Computed values

orthorhombic La₆Si₂Sb (#71); r2SCAN; sizes of spin moments (with spin-orbit coupling, La) 0.17 μB; net spin moment (with spin-orbit coupling) 2.28 μB per formula unit